{"formula": "Ta2MoMnRu2", "sg": "I4mm", "xc": "MACE-MPA-0 (machine-learned potential)", "remark": "doubtful: the cell and its end members may not have kept one structure", "formation energy referenced to the P4/mmm phases of Ta₃MnRu₂ and Mo₃MnRu₂ [meV per atom]": 27.83}
{"formula": "TaMo₂MnRu₂", "sg": "I4/mmm", "xc": "GGA-PBEsol", "remark": "doubtful: the cell and its end members may not have kept one structure", "formation energy referenced to the P4/mmm phases of Ta₃MnRu₂ and Mo₃MnRu₂ [meV per atom]": 47.62}